monoclinic FeNi5 in C2/m by r2SCAN -> elastic constant C11 377 GPa, elastic constant C12 149 GPa, elastic constant C13 113 GPa, elastic constant C22 358 GPa, elastic constant C23 117 GPa, elastic constant C33 408 GPa
monoclinic Bi2GaO5 in C2/c by r2SCAN -> elastic constant C44 47.5 GPa, elastic constant C55 43.6 GPa, elastic constant C66 25.0 GPa, elastic constant C15 -1.5 GPa, elastic constant C25 3.6 GPa, elastic constant C35 25.1 GPa
orthorhombic InSn2Te3 in Immm by r2SCAN+rVV10 -> elastic constant C44 12.5 GPa, elastic constant C55 45.3 GPa, elastic constant C66 12.3 GPa
triclinic CaAl2SiO6 in P1 by r2SCAN -> elastic constant C45 3.1 GPa, elastic constant C46 22.9 GPa, elastic constant C56 -6.9 GPa
La4Pd2Sn5 in C2/m by r2SCAN -> elastic constant C46 5.2 GPa
hexagonal Sc3IrCu2Al3 in P-62m by r2SCAN -> elastic constant C11 148 GPa, elastic constant C12 91.3 GPa, elastic constant C13 91.8 GPa, elastic constant C33 174 GPa, elastic constant C44 65.6 GPa
La2MnIr3Si4 in P-4m2 by r2SCAN -> elastic constant C11 205 GPa, elastic constant C12 116 GPa, elastic constant C13 115 GPa, elastic constant C33 220 GPa, elastic constant C44 77.5 GPa, elastic constant C66 36.5 GPa
cubic Ag2Zn2F7 in Fd-3m by r2SCAN -> elastic constant C11 136 GPa, elastic constant C12 82.7 GPa, elastic constant C44 23.5 GPa
Na5H7Se4O18 in P-1 by r2SCAN -> elastic constant C24 3.2 GPa, elastic constant C25 2.7 GPa, elastic constant C26 -2.4 GPa, elastic constant C34 1.3 GPa, elastic constant C35 4.2 GPa, elastic constant C36 1.5 GPa
monoclinic RbH2PO4 in P2_1/c by r2SCAN -> elastic constant C46 -1.8 GPa
triclinic C11H17NO9Zn in P1 by r2SCAN+rVV10 -> elastic constant C44 11.9 GPa, elastic constant C55 6.8 GPa, elastic constant C66 11.3 GPa, elastic constant C14 -2.1 GPa, elastic constant C15 2.5 GPa, elastic constant C16 -1.0 GPa
orthorhombic NiIr3 in Imm2 by r2SCAN -> elastic constant C44 96.2 GPa, elastic constant C55 171 GPa, elastic constant C66 97.9 GPa